crystal; space group; system; method; bond length r(H–O) in the defect centre [angstrom]; H···O distance from the defect H atom to the nearest acceptor it points toward [angstrom]; total magnetic moment (spin contribution) [μ_B]
cubic yttrium oxide; No. 206; germanium-hydrogen pair (Ge_Y–H_i), charge +2, C1 symmetry; r2SCAN; 0.987; 1.786; 0